* Th5Ni4B5C5 [P4/n, no. 85], spin polarisation off: r²SCAN formation energy from the elements -0.52 eV/atom